DFT results

glassy In35.1W3.1O61.8 was studied in r²SCAN+rVV10 (remark: a learned potential made the glass; this method failed its lab check; its conductivities tend to be low), where its Allen-Feldman thermal conductivity at 300 K equals 0.782 W/(m K) and its thermal diffusivity at 300 K equals 0.316 mm²/s.
glassy Al–Si–Y–Ti–O–N (16.9 at.% Al, 14.5 at.% Si, 6 at.% Y, 2.8 at.% Ti, 41.2 at.% O and 18.5 at.% N) was studied in r2SCAN meta-GGA (remark: a learned potential made the glass), where its calculated gap with tail states equals 2.507 eV.
O vacancy in amorphous HfO2 was studied in HSE06 hybrid DFT (remark: this method failed its lab check; a learned potential made the glass), where its standard deviation over sites of the transition level above valence band (+2/+1) equals 0.34 eV, its standard deviation over sites of the transition level above valence band (+1/0) equals 0.27 eV, its standard deviation over sites of the transition level above valence band (0/-1) equals 0.27 eV, its standard deviation over sites of the transition level above valence band (-1/-2) equals 0.39 eV, its standard deviation over sites of the transition level above valence band (+2/0) equals 0.26 eV and its standard deviation over sites of the transition level above valence band (0/-2) equals 0.23 eV.
S at the Al position in glassy Al2HfO5 was studied in HSE06 hybrid DFT (remark: this method failed its lab check; a learned potential made the glass), where its standard deviation over sites of the transition level above valence band (+3/+2) equals 0.63 eV, its standard deviation over sites of the transition level above valence band (+2/+1) equals 0.44 eV, its standard deviation over sites of the transition level above valence band (+1/0) equals 0.38 eV and its standard deviation over sites of the transition level above valence band (+3/+1) equals 0.33 eV.
Within HSE06 hybrid DFT, Mn on Al's site in amorphous Al2O3 (mean over sites) (remark: this method failed its lab check; a learned potential made the glass) is found to have a transition level above valence band (+1/0) of 1.20 eV, a transition level below conduction band (+1/0) of 4.26 eV, a transition level above valence band (0/-1) of 3.06 eV and a transition level below conduction band (0/-1) of 2.40 eV.
Within r²SCAN+rVV10, amorphous Si53Mg24B23 oxynitride with 15% N (remark: a learned potential made the glass) is found to have a mean bond length of 1.717 Å and a formation energy of -2.560 eV/atom.
Interstitial O in amorphous TiO2 (mean over sites) was studied in HSE06 hybrid DFT (remark: this method missed its lab check; a learned potential made the glass; only 2 of 6 sites gave a value), where its vertical level above valence band (charge -2 to -1) equals 0.14 eV and its vertical level below conduction band (charge -2 to -1) equals 4.13 eV.
glassy Zr–Ba–O–N (22.7 at.% Zr, 20.2 at.% Ba, 40 at.% O and 17.1 at.% N) was studied in r²SCAN+rVV10 (remark: a learned potential made the glass; this method failed its lab check; its conductivities tend to be low), where its Allen-Feldman thermal conductivity (100 K) equals 0.342 W/(m K), its Allen-Feldman thermal conductivity (150 K) equals 0.441 W/(m K), its Allen-Feldman thermal conductivity (200 K) equals 0.510 W/(m K), its Allen-Feldman thermal conductivity (250 K) equals 0.557 W/(m K), its Allen-Feldman thermal conductivity (400 K) equals 0.629 W/(m K) and its Allen-Feldman thermal conductivity (500 K) equals 0.651 W/(m K).
Within r²SCAN+rVV10, amorphous Sb43Se57 (remark: a learned potential made the glass; its conductivities tend to be high) is found to have a Cahill-Pohl minimum thermal conductivity at 300 K of 0.27 W/(m K), a Cahill-Pohl minimum thermal conductivity at high temperature of 0.27 W/(m K), a longitudinal speed of sound of 2.30 km/s and a transverse speed of sound of 1.22 km/s.
Within r²SCAN+rVV10, amorphous Zr83Hf17 oxide (remark: a learned potential made the glass) is found to have a density of 6.093 g/cm³, a Young's modulus of 143.190 GPa, a mean coordination of the cations of 6.495, a mean bond length of 2.124 Å and a formation energy of -3.670 eV/atom.
glassy GeTeS (atomic ratio Ge:Te:S = 24:26:50) was studied in r²SCAN+rVV10 (remark: a learned potential made the glass), where its static dielectric constant equals 8.99.
glassy Sn26.1Al5.9Ga2.8O65.2 was studied in r2SCAN meta-GGA (remark: a learned potential made the glass), where its static dielectric constant equals 13.975.
glassy Zr17.7Si15.7O66.7 was studied in r²SCAN+rVV10 (remark: a learned potential made the glass; this method failed its lab check; its conductivities tend to be low), where its Allen-Feldman thermal conductivity at 300 K equals 0.764 W/(m K) and its thermal diffusivity at 300 K equals 0.370 mm²/s.
Within r²SCAN+rVV10, glassy GeTeSe (atomic ratio Ge:Te:Se = 50:35:15) (remark: a learned potential made the glass) is found to have a density of 5.323 g/cm³, a Young's modulus of 30.021 GPa, a mean coordination of 2.993, a mean bond length of 2.643 Å and a formation energy of 0.016 eV/atom.
Within r²SCAN+rVV10, glassy Sn17.5Hf8.4Si3.9W2.6O67.5 (remark: a learned potential made the glass; this method failed its lab check; its conductivities tend to be low) is found to have a Allen-Feldman thermal conductivity at 300 K of 0.674 W/(m K) and a thermal diffusivity at 300 K of 0.291 mm²/s.
glassy Al20.5B15.1P3.1O61.2 was studied in r²SCAN+rVV10 (remark: a learned potential made the glass), where its density equals 2.604 g/cm³, its Young's modulus equals 91.636 GPa, its mean coordination of the cations equals 3.965, its mean bond length equals 1.658 Å and its formation energy equals -2.869 eV/atom.